DFT results

Hf2Mn3Ni in R-3m by PBEsol → E_form -0.35 eV atom⁻¹
Ca2ScPd4Ge3 in P-4m2 by SCAN+rVV10 → E_form -0.89 eV atom⁻¹
Cd2HgSSe2 in P-3m1 by r²SCAN+rVV10 → E_form -0.49 eV atom⁻¹
LaNi12B6 in R-3m by SevenNet-0 (machine-learned potential) → E_form -0.43 eV atom⁻¹
MgY2Ag in Amm2 by rSCAN (remark: doubtful: it includes the strain energy of another functional's geometry) → E_form -0.13 eV atom⁻¹
Ti3Au3Zn3Al2Ga in P-1, ordered, space group P-1, 56% unlike pairs by PBEsol → E_form -0.41 eV atom⁻¹
ScGaF6 in R-3 by r²SCAN → E_form -3.59 eV atom⁻¹
Sr2TiSnO6 in Pmm2 by RPA@r²SCAN → E_form -2.95 eV atom⁻¹
HfSc5Ru8In2 in P2/m by MACE-MPA-0 (machine-learned potential) → E_form -0.46 eV atom⁻¹
Fe2AsTe in P6_3/mmc by MACE-MPA-0 (machine-learned potential) → E_form 0.13 eV atom⁻¹
Ba2Ag2Pd2Sb3 in I-4m2 by PBEsol → E_form -0.62 eV atom⁻¹
Mg2Hg2Zn3CuS8 in Pm by PET-OMAD-S (machine-learned potential) → E_form -0.69 eV atom⁻¹